{"formula": "Mg4Ag3Ga", "sg": "P4/mmm, no. 123", "xc": "AM05", "DOS within ~0.4 eV of E_F [states/eV per atom]": 0.297}